First-principles data

Q: What does r2SCAN+rVV10 give for Ni_1 on W(100) (remark: the slab's magnetism may be an artefact)?
A: The magnitude of the adatom's Hirshfeld spin moment at the transition state of the lowest-barrier hop is 0.01 μ_B.